Computed values

| Crystal | Space group | Case | Functional | Result |
|---|---|---|---|---|
| InSbSeTe<sub>2</sub> | R3m | fixed SbGaSeTe<sub>2</sub> cell | PBE+D3(BJ) | average nearest-neighbor distance 2.892 Å; average distance from the In site to its 6 nearest neighbors 2.863 Å |
| cryolite-type Cl<sub>6</sub>Na<sub>3</sub>Sc | - | (001) plane strained biaxially by -2.4%, remaining dimensions unchanged | PBE | average nearest-neighbor distance 2.573 Å; shortest bond length from Cl to its first coordination sphere 2.475 Å; longest Cl–X distance (X = first-shell neighbor) 3.038 Å |
| Fe4PtNi3 | C2/m | +1.5% biaxial strain in the (001) plane, other dimensions held | PBE | average nearest-neighbor distance 2.519 Å; shortest bond length from Fe to its first coordination sphere 2.492 Å; longest Fe–X distance (X = first-shell neighbor) 2.676 Å |
| SSe<sub>4</sub>Sn<sub>4</sub>Te<sub>3</sub> | Pm | fixed Mo<sub>4</sub>SSe<sub>4</sub>Te<sub>3</sub> cell | rVV10 | average nearest-neighbor distance 2.669 Å; average distance from the Sn site to its 6 nearest neighbors 2.956 Å |
| Ti<sub>3</sub>AlC<sub>2</sub> (titanium aluminum carbide) | P6<sub>3</sub>/mmc | uniaxial [0001] strain of +3%, laterally clamped | PBEsol | average nearest-neighbor distance 2.237 Å; shortest bond length from Al to its first coordination sphere 2.962 Å; longest Al–X distance (X = first-shell neighbor) 3.051 Å |
| SeTeZn<sub>2</sub> | - | two-dimensional crystal | PBEsol | average nearest-neighbor distance 2.589 Å; z<sub>max</sub> − z<sub>min</sub> of the atomic positions 3.556 Å; length of lattice vector a 3.661 Å; length of lattice vector b 7.464 Å; average distance from the Zn site to its 5 nearest neighbors 2.687 Å |
| HgCdS<sub>2</sub> (mercury cadmium sulfide) | P3m1 | fixed HgZnS<sub>2</sub> cell | PBEsol | average nearest-neighbor distance 2.426 Å; average distance from the Cd site to its 4 nearest neighbors 2.424 Å |
| Nb3Sb | Pm-3n | +2% biaxial strain in the (111) plane, other dimensions held | r²SCAN | average nearest-neighbor distance 2.753 Å; shortest bond length from Nb to its first coordination sphere 2.676 Å; longest Nb–X distance (X = first-shell neighbor) 3.319 Å |